Calculated properties

sapphire (Al₂O₃), substitutional N on the O site paired with an O monovacancy, M_tot = 1 μ_B at q = +2, M_tot = 0 μ_B at q = +1, metastable state at q = +1
functional: HSE06 hybrid DFT
remark: such values missed their lab check
relaxation energy in charge state +2, from the equilibrium geometry of charge state +1: 1.51 eV
electron–phonon coupling strength (Huang–Rhys factor) in charge state +2, from the geometry of charge state +1: 23
effective vibrational quantum ħΩ at charge +2 along the generalized coordinate Q between charge states +2 and +1: 58 meV
relaxation energy in charge state +1, from the equilibrium geometry of charge state +2: 1.58 eV
electron–phonon coupling strength (Huang–Rhys factor) in charge state +1, from the geometry of charge state +2: 22
effective vibrational quantum ħΩ at charge +1 along the generalized coordinate Q between charge states +2 and +1: 64 meV